With harmonic transition-state theory on rev-vdW-DF2, we obtain for the reaction CF2C(O)O* → CFC(O)O* + F* on Rh(211) (remark: this method missed its lab check on barriers) a 200 °C forward rate constant, log10(k/s⁻¹) of 5.7, a 300 °C forward rate constant, log10(k/s⁻¹) of 7.0, a 400 °C forward rate constant, log10(k/s⁻¹) of 7.9 and a log10 of the reverse rate constant in s⁻¹ at 300 °C, per site at unit coverages of 0.9.

With harmonic transition-state theory on RPBE//rev-vdW-DF2, we obtain for Mo(OH)Cl₄* → MoOCl₄* + H* on Mo(111) (remark: only an estimate, as no saddle converged; a reactant or product has no intact minimum; further bonds break past the saddle) a 200 °C forward rate constant, log10(k/s⁻¹) of 0.5, a 300 °C forward rate constant, log10(k/s⁻¹) of 2.6 and a 400 °C forward rate constant, log10(k/s⁻¹) of 4.1.

Calculations on dissociation of adsorbed cyclo[C(CH₂CH₃)CCHCHCH] into cyclo[C(CHCH₃)CCHCHCH]* and H* on Ru(101̄5) with harmonic transition-state theory on rev-vdW-DF2 (remark: this method missed its lab check on barriers) yield a 200 °C forward rate constant, log10(k/s⁻¹) of 9.3, a 300 °C forward rate constant, log10(k/s⁻¹) of 9.9, a 400 °C forward rate constant, log10(k/s⁻¹) of 10.4 and a log10 of the reverse rate constant in s⁻¹ at 300 °C, per site at unit coverages of 6.1.

Calculations on dissociation of adsorbed cyclo[CCHCH(O)CHCHCH] into cyclo[CCCH(O)CHCHCH]* and H* on Ir(211) with harmonic transition-state theory on RPBE//rev-vdW-DF2 yield a 200 °C forward rate constant, log10(k/s⁻¹) of 6.4, a 300 °C forward rate constant, log10(k/s⁻¹) of 7.6, a 400 °C forward rate constant, log10(k/s⁻¹) of 8.5 and a log10 of the reverse rate constant in s⁻¹ at 300 °C, per site at unit coverages of 5.4.

With harmonic transition-state theory on optB88-vdW//rev-vdW-DF2, we obtain for the reaction cyclo[CH(SiCl)CHCHCHCH]* → cyclo[CH(Si)CHCHCHCH]* + Cl* on Si-terminated PtSi(011) (axes b < a < c) (remark: the same calculation in rev-vdW-DF2 missed its lab check on barriers; only an estimate, as no saddle converged) a 200 °C forward rate constant, log10(k/s⁻¹) of 6.7, a 300 °C forward rate constant, log10(k/s⁻¹) of 7.7, a 400 °C forward rate constant, log10(k/s⁻¹) of 8.5 and a log10 of the reverse rate constant in s⁻¹ at 300 °C, per site at unit coverages of 6.8.

With harmonic transition-state theory on rev-vdW-DF2, we obtain for the reaction Ta(N(CH3)2)2(NH2)* → Ta(N(CH3)2)(NH2)* + N(CH3)2* on N-terminated ε-TaN(10-11) (remark: this method missed its lab check on barriers) a 200 °C forward rate constant, log10(k/s⁻¹) of 5.7, a 300 °C forward rate constant, log10(k/s⁻¹) of 6.9, a 400 °C forward rate constant, log10(k/s⁻¹) of 7.7 and a log10 of the reverse rate constant in s⁻¹ at 300 °C, per site at unit coverages of 3.9.

With harmonic transition-state theory on RPBE//rev-vdW-DF2, we obtain for the elementary step *SiCl₂I → *SiClI + *Cl on the Si/Ti-terminated (131) facet of TiSi₂ (C54 structure, a < b < c) (remark: the saddle is mainly another motion than the bond's breaking; further bonds break past the saddle) a 200 °C forward rate constant, log10(k/s⁻¹) of 7.7, a 300 °C forward rate constant, log10(k/s⁻¹) of 8.5, a 400 °C forward rate constant, log10(k/s⁻¹) of 9.1 and a log10 of the reverse rate constant in s⁻¹ at 300 °C, per site at unit coverages of -1.6.

Calculations on Ti(HF)NF* formation from Ti(NH)F₂* on N/Ti-terminated TiN(100) with harmonic transition-state theory on RPBE//rev-vdW-DF2 yield a 200 °C forward rate constant, log10(k/s⁻¹) of -17.0, a 300 °C forward rate constant, log10(k/s⁻¹) of -11.7, a 400 °C forward rate constant, log10(k/s⁻¹) of -8.0 and a log10 kb(300 °C) in s⁻¹, backward reaction of 11.3.

With harmonic transition-state theory on rev-vdW-DF2, we obtain for MoCl₅* decomposition to MoCl₄* + Cl* over Mo/N-terminated β-Mo₂N(001) (remark: this method missed its lab check on barriers; it probably has a faster way to split) a 200 °C forward rate constant, log10(k/s⁻¹) of 9.5, a 300 °C forward rate constant, log10(k/s⁻¹) of 10.1, a 400 °C forward rate constant, log10(k/s⁻¹) of 10.5, a log10 of the reverse rate constant in s⁻¹ at 300 °C, per site at unit coverages of 1.4 and a log10 of the probability of reaction per surface impingement from the gas at 300 °C of 0.0.

With harmonic transition-state theory on rev-vdW-DF2, we obtain for the reaction Al(C2H5)(EtCp)* → Al(C2H5)* + (EtCp)* on Al/Ni-terminated NiAl(110) (remark: this method missed its lab check on barriers) a 200 °C forward rate constant, log10(k/s⁻¹) of 8.8, a 300 °C forward rate constant, log10(k/s⁻¹) of 9.4, a 400 °C forward rate constant, log10(k/s⁻¹) of 9.9 and a log10 of the reverse rate constant in s⁻¹ at 300 °C, per site at unit coverages of 9.3.

With harmonic transition-state theory on RPBE//rev-vdW-DF2, we obtain for the dissociation step *CHCH(O)CHCHC → *CCHCHCHO + *CH on the (110) facet of W a 200 °C forward rate constant, log10(k/s⁻¹) of 9.9, a 300 °C forward rate constant, log10(k/s⁻¹) of 10.5, a 400 °C forward rate constant, log10(k/s⁻¹) of 10.9 and a log10 of the reverse rate constant in s⁻¹ at 300 °C, per site at unit coverages of -0.4.

With harmonic transition-state theory on optB88-vdW//rev-vdW-DF2, we obtain for HCN(a) → CH(a) + N(a) on CoSi₂(110)-Co/Si (remark: the same calculation in rev-vdW-DF2 missed its lab check on barriers) a 200 °C forward rate constant, log10(k/s⁻¹) of 3.6, a 300 °C forward rate constant, log10(k/s⁻¹) of 5.3, a 400 °C forward rate constant, log10(k/s⁻¹) of 6.5, a log10 of the reverse rate constant in s⁻¹ at 300 °C, per site at unit coverages of 2.6 and a log10 of the probability of reaction per surface impingement from the gas at 300 °C of -0.4.

Calculations on the reaction N(CH3)2* → CH3NCH2* + H* on Si-terminated tetragonal MoSi2(112) precovered with 1.6 N(CH3)2 per nm² (1.24 nm² cell) with harmonic transition-state theory on optB88-vdW//rev-vdW-DF2 (remark: the same calculation in rev-vdW-DF2 missed its lab check on clean surfaces' barriers) yield a 200 °C forward rate constant, log10(k/s⁻¹) of 1.3, a 300 °C forward rate constant, log10(k/s⁻¹) of 3.3, a 400 °C forward rate constant, log10(k/s⁻¹) of 4.7 and a log10 of the reverse rate constant in s⁻¹ at 300 °C, per site at unit coverages of 6.2.

With harmonic transition-state theory on optB88-vdW//rev-vdW-DF2, we obtain for the reaction CCCHO* + O* → CCCO* + OH* on the Cu(111) surface (remark: the same calculation in rev-vdW-DF2 missed its lab check on barriers) a 200 °C forward rate constant per site at unit coverages, log10(k/s⁻¹) of 5.3, a 300 °C forward rate constant per site at unit coverages, log10(k/s⁻¹) of 6.6, a 400 °C forward rate constant per site at unit coverages, log10(k/s⁻¹) of 7.6 and a log10 of the reverse rate constant in s⁻¹ at 300 °C, per site at unit coverages of 3.4.

Calculations on the reaction TiBr4* + AlI2* → AlBrI2* + TiBr3* on Al-terminated Al3Ti(110) with harmonic transition-state theory on optB88-vdW//rev-vdW-DF2 (remark: the same calculation in rev-vdW-DF2 missed its lab check on barriers; the program warned about an electronic state; further bonds break past the saddle) yield a 200 °C forward rate constant per site at unit coverages, log10(k/s⁻¹) of 9.8, a 300 °C forward rate constant per site at unit coverages, log10(k/s⁻¹) of 10.3, a 400 °C forward rate constant per site at unit coverages, log10(k/s⁻¹) of 10.7 and a log10 of the reverse rate constant in s⁻¹ at 300 °C, per site at unit coverages of 10.8.

With harmonic transition-state theory on rev-vdW-DF2, we obtain for the reaction CO* → C* + O* on Al-terminated θ-CuAl2(001) (remark: this method missed its lab check on barriers) a 200 °C forward rate constant, log10(k/s⁻¹) of 9.3, a 300 °C forward rate constant, log10(k/s⁻¹) of 9.9, a 400 °C forward rate constant, log10(k/s⁻¹) of 10.4, a log10 of the reverse rate constant in s⁻¹ at 300 °C, per site at unit coverages of -8.5 and a log10 of the probability of reaction per surface impingement from the gas at 300 °C of -0.3.

With harmonic transition-state theory on RPBE//rev-vdW-DF2, we obtain for the elementary step SiCl₃OH* → SiCl₂OH* + Cl* on the Ru/Si-terminated (110) surface of RuSi in the CsCl structure type (remark: the reactant is unbound in this method, so this means little) a 200 °C forward rate constant, log10(k/s⁻¹) of 2.2, a 300 °C forward rate constant, log10(k/s⁻¹) of 3.9 and a 400 °C forward rate constant, log10(k/s⁻¹) of 5.1.

Calculations on CH₃I* → CH₃* + I* on Ni(111) with harmonic transition-state theory on optB88-vdW//rev-vdW-DF2 (remark: the same calculation in rev-vdW-DF2 missed its lab check on barriers) yield a 200 °C forward rate constant, log10(k/s⁻¹) of 8.1, a 300 °C forward rate constant, log10(k/s⁻¹) of 9.0, a 400 °C forward rate constant, log10(k/s⁻¹) of 9.6, a log10 of the reverse rate constant in s⁻¹ at 300 °C, per site at unit coverages of -2.5 and a log10 of the probability of reaction per surface impingement from the gas at 300 °C of 0.0.

With harmonic transition-state theory on optB88-vdW//rev-vdW-DF2, we obtain for the reaction cyclo[CH(Si)CHCHCHCH]* → (Cp)* + Si* on Ni/Si-terminated NiSi(111) (remark: the same calculation in rev-vdW-DF2 missed its lab check on barriers) a 200 °C forward rate constant, log10(k/s⁻¹) of 9.8, a 300 °C forward rate constant, log10(k/s⁻¹) of 10.6, a 400 °C forward rate constant, log10(k/s⁻¹) of 11.1 and a log10 of the reverse rate constant in s⁻¹ at 300 °C, per site at unit coverages of 6.1.

With harmonic transition-state theory on rev-vdW-DF2, we obtain for the dissociation of adsorbed HfNCl₂ into adsorbed HfCl₂ and N on Hf/N-terminated HfN(100) (remark: this method missed its lab check on barriers; the program warned about an electronic state) a 200 °C forward rate constant, log10(k/s⁻¹) of -19.9, a 300 °C forward rate constant, log10(k/s⁻¹) of -14.2, a 400 °C forward rate constant, log10(k/s⁻¹) of -10.2 and a log10 of the reverse rate constant in s⁻¹ at 300 °C, per site at unit coverages of 6.6.

Calculations on the elementary step SiHF* + * → SiH* + F* on Mo₅Si₃(110) with Si termination with harmonic transition-state theory on r²SCAN+rVV10//rev-vdW-DF2 (remark: the same calculation in rev-vdW-DF2 missed its lab check on barriers) yield a 200 °C forward rate constant, log10(k/s⁻¹) of 3.2, a 300 °C forward rate constant, log10(k/s⁻¹) of 4.7, a 400 °C forward rate constant, log10(k/s⁻¹) of 5.9 and a log10 of the reverse rate constant in s⁻¹ at 300 °C, per site at unit coverages of 7.1.